fluorinated α-Al2O3(0001), θ(F) = 10.2 nm⁻², reaction Al* + 3 F* + N2H4(g) → Al vacancy + AlF3(N2H4)(g) at a top Al atom (originally bonded to 3 F and 3 O), with surface reconstruction, 1.37 nm² surface cell; HSE06-D3(BJ)//r²SCAN+rVV10 (remark: not checked against measurements; the surface has many rebuilt forms, and lower ones may exist); overall reaction energy per removed atom 2.75 eV
hexacoordinate site on the (01-12) face of GaF3, reaction Ga* + 3 F* + 3 HNMe2(g) → Ga vacancy + Ga(NMe2)3(g) + 3 HF(g) at a top Ga atom (originally bonded to 6 F), surface unit cell of 2.01 nm²; r²SCAN+rVV10 (remark: this method missed its lab check on which materials etch); overall reaction energy per removed atom 6.17 eV